First-principles data

Ru substituting for Cu at the (101)[010] symmetric tilt grain boundary in θ-CuAl2, 1.08 solute atoms per nm² | PBEsol (remark: not checked against measurements; a lower structure of the clean boundary exists) | segregation energy from the same sort of site in bulk CuAl2 (negative if bound) (most stable site) -0.25 eV